monoclinic ordered Ba0.5Sr0.5NiRh2In4 (P2/m)
functional: PBEsol
incompressibility: 72 GPa

In2PdAu3Sn3 (P3m1)
functional: r2SCAN
atomic volume: 23 Å³ per atom

CrFCl2 (Immm)
functional: TM
remark: doubtful: it includes the strain energy of another functional's geometry
ΔHf: -1.8 eV/atom

rhombohedral strontium hexafluorogermanate (R-3m)
functional: r2SCAN
directionally averaged hole effective mass (harmonic mean): 2.744 mₑ
Voigt–Reuss–Hill shear modulus: 27.82 GPa
Hill-averaged Young's modulus: 73.31 GPa
elastic constant C11: 105.1 GPa
elastic constant C12: 59.69 GPa

bcc platinum
functional: LDA
average DOS within approximately ±0.2 eV of the Fermi level: 0.948 states/eV per atom
mean carrier speed at the Fermi energy: 6.907 10⁵ m/s

hexagonal SnVS2Se2 (P-6m2)
functional: HSE06
average DOS within approximately ±0.2 eV of the Fermi level: 0.312 states/eV per atom
spin polarization around the Fermi energy: 30.88 %
maximum local spin moment: 1.659 Bohr magnetons

laitakarite (Bi4Se3), +2.4% [0001] uniaxial strain
functional: r2SCAN+D4+SOC
total energy per atom referenced to zero strain: 1.456 meV per atom
uniaxial stress (tension positive): 0.613 GPa

trigonal ReWTe4 (P-3m1)
functional: r2SCAN+rVV10
remark: doubtful
atomic volume: 26 Å³ per atom

trigonal AgAuCu3In (P-3m1), P-3m1 ordering, 0% unlike pairs
functional: HSE06
calculated band gap: 0.0 eV

Eu4MgIn3 (R-3m)
functional: r2SCAN
magnetization M: 3.5 μB per atom

trigonal LaAg3Sb2 (P-3m1)
functional: r2SCAN
atomic volume: 24 Å³ per atom

Cs4Li2PBi (Amm2)
functional: PBEsol
atomic volume: 39 Å³ per atom

monoclinic Sr2Mg2SiGa (P21/m)
functional: r2SCAN
atomic volume: 27 Å³ per atom

rhombohedral Mn3NiS6 (R-3)
functional: PET-OMat-S (machine-learned potential)
remark: without LO-TO splitting
maximum zone-center phonon frequency (no LO-TO splitting): 334 cm⁻¹

triclinic CuS2C2O6F6 (P-1), -1% [010] uniaxial strain
functional: HSE06+D3(BJ)
calculated band gap: 3.8 eV

tetragonal Hf2Pt2Co2ZnGa (P-4m2), +1.5% [110] uniaxial strain
functional: MACE-MPA-0 (machine-learned potential)
total energy per atom referenced to zero strain: -2.038 meV per atom
uniaxial stress (tension positive): -2.284 GPa

trigonal MoZr2Se3Te3 (P3m1)
functional: rev-vdW-DF2
average DOS within approximately ±0.2 eV of the Fermi level: 0.465 states/eV per atom

tetragonal ordered Hf0.5Ti0.5O2 (P-421m), (001) biaxial strain, ε = +0.5%
functional: PET-OMat-S (machine-learned potential)
total energy per atom referenced to zero strain: 0.601 meV per atom
direction-averaged in-plane stress σip (positive for tension): 1.648 GPa

cubic trititanium aluminide (Pm-3n), at the lattice parameters of V3Al
functional: PBEsol+DMFT
largest long-lived d-shell local moment in the paramagnetic state: 0.222 Bohr magnetons
max. instantaneous d moment: 1.673 Bohr magnetons
mass enhancement m*/m: 1.243

tetragonal Ca4AsSe2Cl (I4/mmm)
functional: PBEsol
ΔHf: -1.9 eV/atom

MgDy2S3 (P-3m1)
functional: r2SCAN
ΔHf: -2.1 eV/atom

cubic Pu4BiPb3 (Pm-3m)
functional: PBEsol
remark: not the ground state
atomic volume: 31 Å³ per atom

CoPdAu2In (P3m1)
functional: PBEsol
magnetization M: 0.0 μB per atom

monoclinic TiSn2S5Se (Cm)
functional: PET-OMat-S+D3(BJ) (machine-learned potential)
lowest optical phonon frequency at Γ (imaginary shown as negative): -42.67 cm⁻¹

orthorhombic MgHg2Zn3Te6 (Pmm2)
functional: GLLB-SC
conduction-band effective mass: 0.07 mₑ

cubic Cs2KMoF6 (Fm-3m)
functional: r2SCAN
remark: doubtful
conduction-band effective mass: 4.44 mₑ

monoclinic C4H8N2S2 (C2/c), under an applied pressure of 6 GPa
functional: HSE06+D3
remark: doubtful
directionally averaged hole effective mass (harmonic mean): 2.429 mₑ

Fr2TeCl6 (Fm-3m), +2.4% biaxial strain in the (110) plane
functional: HSE06
crystal density: 3.927 g cm⁻³
average nearest-neighbor distance ⟨dNN⟩: 2.822 Å
shortest Te–X distance (X in the first shell): 2.541 Å
longest Te–X distance (X = first-shell neighbor): 2.545 Å

CaPb2O5 (C2/c)
functional: r2SCAN
atomic volume: 15 Å³ per atom

Nb4Ru5Al (P4/mmm)
functional: PET-OMat-S (machine-learned potential)
remark: without LO-TO splitting
maximum zone-center phonon frequency (no LO-TO splitting): 347 cm⁻¹

tetragonal PtNi2CuCo4 (P4mm)
functional: r2SCAN
atomic volume: 12 Å³ per atom

orthorhombic SrPtH4 (Immm)
functional: PET-OMat-S (machine-learned potential)
ΔHf: -0.5 eV/atom